| Crystal | Space group | Method | Result |
|---|---|---|---|
| TaRuPt2 | I4/mmm, #139 | r2SCAN | average QTAIM atomic volume of Ta 12.0 Å^3; average QTAIM atomic volume of Ru 14.8 Å^3; average QTAIM atomic volume of Pt 17.1 Å^3 |
| In2USnBr8 | P-1 | r²SCAN+U | average QTAIM atomic volume of In 32.8 Å^3; average QTAIM atomic volume of U 20.4 Å^3; average QTAIM atomic volume of Sn 24.2 Å^3; average QTAIM atomic volume of Br 41.0 Å^3 |
| Ca5MgTe6 | C2/m, #12 | r²SCAN+rVV10 | average QTAIM atomic volume of Ca 14.6 Å^3; average QTAIM atomic volume of Mg 7.3 Å^3; average QTAIM atomic volume of Te 48.5 Å^3 |
| Ba2CuMgNi2F14 | P-1, #2 | r²SCAN+U | average QTAIM atomic volume of Ba 22.9 Å^3; average QTAIM atomic volume of Cu 7.4 Å^3; average QTAIM atomic volume of Mg 5.0 Å^3; average QTAIM atomic volume of Ni 7.5 Å^3; average QTAIM atomic volume of F 12.8 Å^3 |
| Hf5MnZn4 | P4/mmm, #123 | r2SCAN | average QTAIM atomic volume of Hf 16.0 Å^3; average QTAIM atomic volume of Mn 17.9 Å^3; average QTAIM atomic volume of Zn 18.7 Å^3 |
| Sc3FeSi3 | C2/m, #12 | r2SCAN | average QTAIM atomic volume of Sc 11.6 Å^3; average QTAIM atomic volume of Fe 15.4 Å^3; average QTAIM atomic volume of Si 22.7 Å^3 |
| YRu2AlC | Cmcm | r2SCAN | average QTAIM atomic volume of Y 14.5 Å^3; average QTAIM atomic volume of Ru 21.8 Å^3; average QTAIM atomic volume of Al 7.1 Å^3; average QTAIM atomic volume of C 12.8 Å^3 |
| AcPaNi2Si2 | P-3m1 | r2SCAN | average QTAIM atomic volume of Ac 25.6 Å^3; average QTAIM atomic volume of Pa 19.9 Å^3; average QTAIM atomic volume of Ni 16.3 Å^3; average QTAIM atomic volume of Si 20.3 Å^3 |
| RbKAl2Br8 | R-3 | r²SCAN+rVV10 | average QTAIM atomic volume of Rb 31.0 Å^3; average QTAIM atomic volume of K 22.8 Å^3; average QTAIM atomic volume of Al 5.3 Å^3; average QTAIM atomic volume of Br 42.8 Å^3 |
| SrCaMgSbAs | Cmc21, #36 | r²SCAN+rVV10 | average QTAIM atomic volume of Sr 21.5 Å^3; average QTAIM atomic volume of Ca 14.6 Å^3; average QTAIM atomic volume of Mg 7.3 Å^3; average QTAIM atomic volume of Sb 56.1 Å^3; average QTAIM atomic volume of As 43.0 Å^3 |
| RbK2NaCl4 | Cmcm, #63 | r²SCAN+rVV10 | average QTAIM atomic volume of Rb 30.5 Å^3; average QTAIM atomic volume of K 21.2 Å^3; average QTAIM atomic volume of Na 9.7 Å^3; average QTAIM atomic volume of Cl 40.5 Å^3 |
| HfZrPt | Fmmm | r2SCAN | average QTAIM atomic volume of Hf 17.9 Å^3; average QTAIM atomic volume of Zr 17.8 Å^3; average QTAIM atomic volume of Pt 24.4 Å^3 |
| Rb2H4TeO6 | C2/c, #15 | r²SCAN+rVV10 | average QTAIM atomic volume of Rb 27.4 Å^3; average QTAIM atomic volume of H 1.6 Å^3; average QTAIM atomic volume of Te 8.7 Å^3; average QTAIM atomic volume of O 17.0 Å^3 |
| FeCo3 | Fm-3m, #225 | r2SCAN | average QTAIM atomic volume of Fe 10.7 Å^3; average QTAIM atomic volume of Co 11.3 Å^3 |
| FrSi(P2O7)F | P21 | r2SCAN | average QTAIM atomic volume of Fr 41.9 Å^3; average QTAIM atomic volume of Si 2.4 Å^3; average QTAIM atomic volume of P 2.8 Å^3; average QTAIM atomic volume of O 15.3 Å^3; average QTAIM atomic volume of F 15.0 Å^3 |
| KAuThTe3 | Cmcm, #63 | r²SCAN+rVV10 | average QTAIM atomic volume of K 21.9 Å^3; average QTAIM atomic volume of Au 26.6 Å^3; average QTAIM atomic volume of Th 23.1 Å^3; average QTAIM atomic volume of Te 42.1 Å^3 |
| AgTe5 | Cm, #8 | r²SCAN+rVV10 | average QTAIM atomic volume of Ag 26.3 Å^3; average QTAIM atomic volume of Te 35.8 Å^3 |
| Y7Rh2Pd2 | Imm2, #44 | r2SCAN | average QTAIM atomic volume of Y 18.9 Å^3; average QTAIM atomic volume of Rh 36.9 Å^3; average QTAIM atomic volume of Pd 34.7 Å^3 |
| LaMgPt4Ga2 | R-3m, #166 | r2SCAN | average QTAIM atomic volume of La 21.3 Å^3; average QTAIM atomic volume of Mg 4.7 Å^3; average QTAIM atomic volume of Pt 23.0 Å^3; average QTAIM atomic volume of Ga 12.7 Å^3 |
| RaSbO2Cl | Cmcm, #63 | r2SCAN | average QTAIM atomic volume of Ra 28.7 Å^3; average QTAIM atomic volume of Sb 21.3 Å^3; average QTAIM atomic volume of O 15.2 Å^3; average QTAIM atomic volume of Cl 31.9 Å^3 |
| Ni8Au | I4/mmm, #139 | r2SCAN | average QTAIM atomic volume of Ni 10.7 Å^3; average QTAIM atomic volume of Au 16.7 Å^3 |
| Gd2Sc2BI5 | C2/m, #12 | r²SCAN+rVV10 | average QTAIM atomic volume of Gd 19.0 Å^3; average QTAIM atomic volume of Sc 12.9 Å^3; average QTAIM atomic volume of B 24.4 Å^3; average QTAIM atomic volume of I 44.3 Å^3 |
| FeRu3 | Pmmn, #59 | r2SCAN | average QTAIM atomic volume of Fe 10.0 Å^3; average QTAIM atomic volume of Ru 14.1 Å^3 |
| alpha-SnS | Pnma, #62 | r²SCAN+rVV10 | average QTAIM atomic volume of Sn 22.7 Å^3; average QTAIM atomic volume of S 26.4 Å^3 |